{"compound": "zinc-blende indium monophosphide", "system": "H_i-Mg_In complex, C3v-symmetric defect, net charge 0", "method": "HSE06 at r²SCAN's lattice", "remark": "the cell may be too small", "length of the H–P bond at the defect center in a supercell of 64 lattice sites with single-k-point sampling [Å]": 1.409, "length of the Mg–H bond at the defect center in a supercell of 64 lattice sites with single-k-point sampling [Å]": 2.072}